Computed values

Pt2PdIn4, (10-11) film, about 7 Å thick (on the ordered crystal's own axes), with Ga for the outermost In; DFT (PBEsol); mean distance to the nearest neighbour: 2.575 Å; height between the outermost atoms: 4.568 Å; distance from a replaced site to the nearest atom of the rest of the film: 2.524 Å
cubic cesium silver iridium chloride Cs₂AgIrCl₆(110) surface (No. 225), 7.1 Å film; hybrid DFT (HSE06); mean distance to the nearest neighbour: 2.600 Å; distance between the film's outermost nuclei: 6.836 Å; shortest distance between two atoms: 2.311 Å
monoclinic intermetallic La₈PdSn₂(001) surface (No. 12), 6.4 Å film; DFT (PBEsol); mean distance to the nearest neighbour: 3.087 Å; distance between the film's outermost nuclei: 4.601 Å; shortest distance between two atoms: 2.851 Å
hexagonal SnTa₄C₂As(11-20) surface (No. 187), 6.5 Å film; DFT (r2SCAN); mean distance to the nearest neighbour: 2.289 Å; distance between the film's outermost nuclei: 5.735 Å; shortest distance between two atoms: 2.099 Å
intermetallic RhPt₅, (100)-oriented slab, about 10 Å thick, with Pd for the outermost Pt; DFT (PBEsol); mean distance to the nearest neighbour: 2.696 Å; height between the outermost atoms: 7.684 Å; distance from a replaced site to the nearest atom of the rest of the film: 2.695 Å
tetragonal vanadium silicide V₇Si(100) surface (No. 139), 8.4 Å film; DFT (r2SCAN); mean distance to the nearest neighbour: 2.463 Å; distance between the film's outermost nuclei: 6.327 Å; shortest distance between two atoms: 2.410 Å
CoAsTe (P213), (001) surface, 8.9 Å film; hybrid DFT (HSE06); mean distance to the nearest neighbour: 2.374 Å; distance between the film's outermost nuclei: 7.505 Å; shortest distance between two atoms: 2.275 Å
tetragonal potassium magnesium tin telluride K₂MgSnTe₄(100) surface (No. 121), 4.3 Å film; hybrid DFT (HSE06); mean distance to the nearest neighbour: 2.987 Å; distance between the film's outermost nuclei: 2.809 Å; shortest distance between two atoms: 2.766 Å